Calculated properties

r2SCAN+U predicts that monoclinic LaCrSbO₆ [Cc] has a per-atom electron population of the occupied La(5d) states of 1.0, an occupied La 5d band centre relative to the VBM of -3.09 eV, a per-atom electron population of the occupied La(4f) states of 0.2, an occupied La 4f band centre relative to the VBM of -2.04 eV, a per-atom electron population of the occupied Cr(3d) states of 3.9 and an occupied Cr 3d band centre relative to the VBM of -2.81 eV.

r²SCAN gives monoclinic barium palladium neptunium sulfide (BaPdNpS₃) [P2₁/m] a per-atom electron population of the occupied Ba(5p) states of 6.0, a band center ε_5p − EF of occupied Ba states of -13.42 eV, a per-atom electron population of the occupied Pd(4d) states of 9.2, a band center ε_4d − EF of occupied Pd states of -2.49 eV, a per-atom electron population of the occupied Np(6d) states of 2.2 and a per-atom electron population of the occupied Np(5f) states of 4.0.

r²SCAN predicts that tetragonal lanthanum manganese palladium silicide (LaMnPdSi₂) [I-4m2] has a per-atom electron population of the occupied La(5d) states of 2.3, a band center ε_5d − EF of occupied La states of -2.69 eV, a per-atom electron population of the occupied La(4f) states of 0.2, a band center ε_4f − EF of occupied La states of -2.03 eV, a per-atom electron population of the occupied Mn(3d) states of 5.5 and a band center ε_3d − EF of occupied Mn states of -3.18 eV.

r2SCAN+U predicts that orthorhombic lead zinc nickel oxide (PbZnNiO₄) [Imma] has a per-atom electron population of the occupied Ni(3d) states of 8.2, an occupied Ni 3d band centre relative to the VBM of -2.68 eV, a per-atom electron population of the occupied O(2p) states of 5.1 and an occupied O 2p band centre relative to the VBM of -2.99 eV.

r2SCAN+rVV10 gives Ge2SiAs3 [C2/m] a per-atom electron population of the occupied As(4p) states of 3.4 and an occupied As 4p band centre relative to the VBM of -3.36 eV.

r²SCAN gives orthorhombic Tb₂SiO₄Se [Pbcm] a per-atom electron population of the occupied Se(4p) states of 4.8 and an occupied Se 4p band centre relative to the VBM of -1.75 eV.

r²SCAN predicts that RuIr6Ga [P4/mmm] has a per-atom electron population of the occupied Ga(4p) states of 2.3 and a band center ε_4p − EF of occupied Ga states of -4.97 eV.

r2SCAN+rVV10 predicts that Cs2DyTmSe4 [P2/m] has a per-atom electron population of the occupied Cs(5p) states of 6.0, an occupied Cs 5p band centre relative to the VBM of -8.39 eV, a per-atom electron population of the occupied Dy(5d) states of 1.8, a per-atom electron population of the occupied Tm(5d) states of 1.8, a per-atom electron population of the occupied Se(4p) states of 4.9 and an occupied Se 4p band centre relative to the VBM of -1.56 eV.

r²SCAN predicts that monoclinic AcTiO₂N [P2₁] has a per-atom electron population of the occupied O(2p) states of 4.8, an occupied O 2p band centre relative to the VBM of -3.42 eV, a per-atom electron population of the occupied N(2p) states of 4.0 and an occupied N 2p band centre relative to the VBM of -2.04 eV.

r2SCAN+rVV10 predicts that monoclinic dysprosium antimonide (Dy₂Sb₅) [P2₁/m] has a per-atom electron population of the occupied Dy(5d) states of 2.2, a band center ε_5d − EF of occupied Dy states of -2.61 eV, a per-atom electron population of the occupied Sb(5s) states of 1.6, a band center ε_5s − EF of occupied Sb states of -9.31 eV, a per-atom electron population of the occupied Sb(5p) states of 3.4 and a band center ε_5p − EF of occupied Sb states of -2.84 eV.

r²SCAN predicts that tetragonal HfMn₄Pt₁₅ intermetallic [P4/mmm] has a per-atom electron population of the occupied Hf(5d) states of 2.9, a band center ε_5d − EF of occupied Hf states of -3.91 eV, a per-atom electron population of the occupied Mn(3d) states of 5.5, a band center ε_3d − EF of occupied Mn states of -2.85 eV, a per-atom electron population of the occupied Pt(5d) states of 9.0 and a band center ε_5d − EF of occupied Pt states of -3.48 eV.

r²SCAN gives tetragonal scandium manganese iron boride (ScMnFeB₂) [I-4m2] a per-atom electron population of the occupied B(2p) states of 2.7 and a band center ε_2p − EF of occupied B states of -3.38 eV.

r²SCAN predicts that cubic molybdenum manganese iridium silicide (MoMnIrSi) [F-43m] has a per-atom electron population of the occupied Mo(4d) states of 5.6, a band center ε_4d − EF of occupied Mo states of -2.71 eV, a per-atom electron population of the occupied Mn(3d) states of 5.6, a band center ε_3d − EF of occupied Mn states of -2.80 eV, a per-atom electron population of the occupied Ir(5d) states of 8.0 and a band center ε_5d − EF of occupied Ir states of -3.75 eV.

r²SCAN predicts that YZrAu4 [P4/mmm] has a per-atom electron population of the occupied Y(4d) states of 2.3, a band center ε_4d − EF of occupied Y states of -3.04 eV, a per-atom electron population of the occupied Zr(4d) states of 3.1, a band center ε_4d − EF of occupied Zr states of -2.96 eV, a per-atom electron population of the occupied Au(5d) states of 9.6 and a band center ε_5d − EF of occupied Au states of -5.10 eV.

r²SCAN predicts that Hf2FeAl3 [P63/mmc] has a per-atom electron population of the occupied Hf(5d) states of 3.1, a band center ε_5d − EF of occupied Hf states of -1.87 eV, a per-atom electron population of the occupied Fe(3d) states of 6.8, a band center ε_3d − EF of occupied Fe states of -2.36 eV, a per-atom electron population of the occupied Al(3p) states of 2.4 and a band center ε_3p − EF of occupied Al states of -3.44 eV.

r²SCAN predicts that SrRhO3 [I4/mcm] has a per-atom electron population of the occupied Rh(4d) states of 7.0, a band center ε_4d − EF of occupied Rh states of -3.67 eV, a per-atom electron population of the occupied O(2p) states of 5.0 and a band center ε_2p − EF of occupied O states of -3.46 eV.

r2SCAN+rVV10 predicts that monoclinic potassium tin bromide (KSn₃Br₇) [C2/m] has a per-atom electron population of the occupied K(3p) states of 6.0, an occupied K 3p band centre relative to the VBM of -13.42 eV, a per-atom electron population of the occupied Sn(5s) states of 2.0, an occupied Sn 5s band centre relative to the VBM of -5.21 eV, a per-atom electron population of the occupied Sn(5p) states of 1.4 and a per-atom electron population of the occupied Br(4p) states of 5.4.

r2SCAN+U gives rhombohedral radium manganese americium oxide (Ra₄Mn₃AmO₁₂) [R-3m] a per-atom electron population of the occupied Mn(3d) states of 4.8, an occupied Mn 3d band centre relative to the VBM of -4.08 eV, a per-atom electron population of the occupied Am(6d) states of 1.6, an occupied Am 6d band centre relative to the VBM of -3.61 eV, a per-atom electron population of the occupied Am(5f) states of 5.9 and an occupied Am 5f band centre relative to the VBM of -1.14 eV.

r2SCAN+rVV10 predicts that monoclinic rubidium potassium protactinium iodide (RbK₂PaI₈) [P2/m] has a per-atom electron population of the occupied Rb(4p) states of 6.0, an occupied Rb 4p band centre relative to the VBM of -10.56 eV, a per-atom electron population of the occupied K(3p) states of 6.0, an occupied K 3p band centre relative to the VBM of -13.34 eV, a per-atom electron population of the occupied Pa(6d) states of 2.8 and a per-atom electron population of the occupied Pa(5f) states of 1.7.

r²SCAN predicts that Sr4LaIn5 [P4/mmm] has a per-atom electron population of the occupied La(5d) states of 2.2, a band center ε_5d − EF of occupied La states of -1.82 eV, a per-atom electron population of the occupied La(4f) states of 0.1, a band center ε_4f − EF of occupied La states of -0.96 eV, a per-atom electron population of the occupied In(5s) states of 1.5 and a band center ε_5s − EF of occupied In states of -5.21 eV.

r²SCAN predicts that filled skutterudite ThRu₄P₁₂ has a per-atom electron population of the occupied P(3p) states of 3.3 and an occupied P 3p band centre relative to the VBM of -4.73 eV.

r2SCAN+rVV10 gives Rb2LaPuSe4 [P2/m] a per-atom electron population of the occupied Rb(4p) states of 6.0, an occupied Rb 4p band centre relative to the VBM of -11.21 eV, a per-atom electron population of the occupied La(5d) states of 1.7, a per-atom electron population of the occupied La(4f) states of 0.2, an occupied La 4f band centre relative to the VBM of -1.68 eV and a per-atom electron population of the occupied Pu(6d) states of 2.0.

r2SCAN+rVV10 predicts that orthorhombic rubidium silver bismuth arsenide (Rb₄Ag₂BiAs) [Amm2] has a per-atom electron population of the occupied Bi(6p) states of 4.5, an occupied Bi 6p band centre relative to the VBM of -0.82 eV, a per-atom electron population of the occupied As(4s) states of 1.8, an occupied As 4s band centre relative to the VBM of -9.44 eV, a per-atom electron population of the occupied As(4p) states of 4.5 and an occupied As 4p band centre relative to the VBM of -0.90 eV.

r²SCAN gives hexagonal Nb₄C₂AsS [P-6m2] a per-atom electron population of the occupied As(4p) states of 3.6, a band center ε_4p − EF of occupied As states of -3.99 eV, a per-atom electron population of the occupied S(3p) states of 4.5 and a band center ε_3p − EF of occupied S states of -5.77 eV.